DFT results

With r2SCAN, we obtain for Ti4In3 (space group P63/m) a field gradient Vzz (In) of 6.53 ×10²¹ V/m², a field gradient's asymmetry (In) of 0.85, a quadrupole coupling size (In) of 122 MHz and a highest NQR line (In) of 19.1 MHz.

With r²SCAN+rVV10, we obtain for CsCaIrCl6 (space group P312) a field gradient Vzz (Cs) of -7.83 ×10²¹ V/m², a field gradient's asymmetry (Cs) of 0.00, a quadrupole coupling size (Cs) of 0.649 MHz, a highest NQR line (Cs) of 0.139 MHz, a field gradient Vzz (Ca) of 1.41 ×10²¹ V/m² and a field gradient's asymmetry (Ca) of 0.00.

With r²SCAN+rVV10, we obtain for C14H15BrN2O2 (space group C2) a field gradient Vzz (Br) of 79.2 ×10²¹ V/m², a field gradient's asymmetry (Br) of 0.07, a quadrupole coupling size (Br) of 591 MHz and a highest NQR line (Br) of 296 MHz.

With r2SCAN, we obtain for Ir2LaZn4 (space group P42/mnm) a field gradient Vzz (La) of -7.96 ×10²¹ V/m², a field gradient's asymmetry (La) of 0.60, a quadrupole coupling size (La) of 39.7 MHz, a highest NQR line (La) of 8.18 MHz, a field gradient Vzz (Zn) of 7.29 ×10²¹ V/m² and a field gradient's asymmetry (Zn) of 0.48.

Calculations on Al6CoGe2 (space group P-62m) with r2SCAN yield a field gradient Vzz (Co) of 1.23 ×10²¹ V/m², a field gradient's asymmetry (Co) of 0.00, a quadrupole coupling size (Co) of 12.5 MHz, a highest NQR line (Co) of 2.68 MHz, a field gradient Vzz (Ge) of 3.38 ×10²¹ V/m² and a field gradient's asymmetry (Ge) of 0.00.

With r2SCAN, we obtain for Cs2O2STi (space group Cmcm) a field gradient Vzz (S) of -3.02 ×10²¹ V/m², a field gradient's asymmetry (S) of 0.96, a quadrupole coupling size (S) of 5.07 MHz and a highest NQR line (S) of 2.90 MHz.

Calculations on TiCuAl2 (space group P4/mmm) with r2SCAN yield a field gradient Vzz (Ti) of 3.81 ×10²¹ V/m², a field gradient's asymmetry (Ti) of 0.00, a quadrupole coupling size (Ti) of 22.7 MHz, a highest NQR line (Ti) of 4.87 MHz, a field gradient Vzz (Cu) of 0.48 ×10²¹ V/m² and a field gradient's asymmetry (Cu) of 0.00.

Calculations on BaMnO7P2 (space group P-1) with r²SCAN+U yield a field gradient Vzz (Ba) of 8.80 ×10²¹ V/m², a field gradient's asymmetry (Ba) of 0.60, a quadrupole coupling size (Ba) of 50.2 MHz, a highest NQR line (Ba) of 26.6 MHz, a field gradient Vzz (Mn) of 6.58 ×10²¹ V/m² and a field gradient's asymmetry (Mn) of 0.48.

With r²SCAN+U, we obtain for BiFe2GaO6 (space group C2/c) a field gradient Vzz (Ga) of -11.3 ×10²¹ V/m², a field gradient's asymmetry (Ga) of 0.58, a quadrupole coupling size (Ga) of 46.8 MHz and a highest NQR line (Ga) of 24.7 MHz.

With r2SCAN, we obtain for Ba2PdRuO6 (space group I4/m) a field gradient Vzz (Ba) of -4.94 ×10²¹ V/m², a field gradient's asymmetry (Ba) of 0.01, a quadrupole coupling size (Ba) of 28.2 MHz, a highest NQR line (Ba) of 14.1 MHz, a field gradient Vzz (Ru) of -4.81 ×10²¹ V/m² and a field gradient's asymmetry (Ru) of 0.06.

Calculations on Cu2Sn3 (space group P63/mmc) with r2SCAN yield a field gradient Vzz (Cu) of -1.27 ×10²¹ V/m², a field gradient's asymmetry (Cu) of 0.00, a quadrupole coupling size (Cu) of 6.74 MHz and a highest NQR line (Cu) of 3.37 MHz.

With r2SCAN, we obtain for Cu3Fe (space group R-3m) a field gradient Vzz (Fe) of 5.44 ×10²¹ V/m² and a field gradient's asymmetry (Fe) of 0.00.

With r²SCAN+rVV10, we obtain for Se2Te3Y6 (space group R-3m) a field gradient Vzz (Se) of -1.44 ×10²¹ V/m² and a field gradient's asymmetry (Se) of 0.00.

Calculations on GeTe5Y6 (space group C2/m) with r²SCAN+rVV10 yield a field gradient Vzz (Ge) of 0.29 ×10²¹ V/m², a field gradient's asymmetry (Ge) of 0.93, a quadrupole coupling size (Ge) of 1.39 MHz and a highest NQR line (Ge) of 0.214 MHz.

With r2SCAN, we obtain for AlIn3La3 (space group C2/m) a field gradient Vzz (Al) of 0.82 ×10²¹ V/m², a field gradient's asymmetry (Al) of 0.56, a quadrupole coupling size (Al) of 2.90 MHz and a highest NQR line (Al) of 0.826 MHz.

With r2SCAN, we obtain for HfFe6Ge6 (space group P6/mmm) a field gradient Vzz (Hf) of -7.76 ×10²¹ V/m², a field gradient's asymmetry (Hf) of 0.00, a quadrupole coupling size (Hf) of 632 MHz, a highest NQR line (Hf) of 135 MHz, a field gradient Vzz (Fe) of -3.18 ×10²¹ V/m² and a field gradient's asymmetry (Fe) of 0.81.